Computed values

Pt3Ni2Li4Ge [R-3m] by r2SCAN => heat of formation -0.4 eV atom⁻¹
CaIn2As2 [P63/mmc] by r2SCAN+rVV10 => net magnetic moment μ 0.0 μ_B/atom